{"formula": "triclinic C12As4N12BrF31(0 0 1) surface", "sg": "P1", "xc": "r2SCAN+rVV10", "γ_surf [J m-2]": 0.08}
{"formula": "orthorhombic CaIn2I4", "sg": "Pnma", "xc": "r2SCAN", "crystallographic density Dx [g/cm3]": 4.61, "energy relative to competing phases [meV atom⁻¹]": 13, "cohesive energy [eV atom⁻¹]": 2.80}
{"formula": "cubic Bi2Ge2O7", "sg": "Fd-3m", "xc": "HSE06", "theoretical Eg^dir [eV]": 4.44}
{"formula": "hexagonal Zn3Ga4N6", "sg": "P63mc", "xc": "r2SCAN", "net spin moment [μB/atom]": 0.00}
{"formula": "tetragonal KLiZnGeAs4", "sg": "I-4", "xc": "r2SCAN+rVV10", "crystallographic density Dx [g/cm3]": 3.86, "energy relative to competing phases [meV atom⁻¹]": 53, "cohesive energy [eV atom⁻¹]": 2.95}
{"formula": "MoPt2-type VPt2(1 1 0) surface", "xc": "r2SCAN", "vacuum work function [eV]": 5.01}
{"formula": "orthorhombic SrZn2(1 2 1) surface", "sg": "Imma", "xc": "r2SCAN", "vacuum work function [eV]": 2.90}
{"formula": "cubic Li4Be3V3O12Cl", "sg": "P-43n", "case": "neutral O vacancy (Vac_O), at the O-rich extreme", "xc": "r2SCAN+U", "formation energy E_f [eV]": 5.81}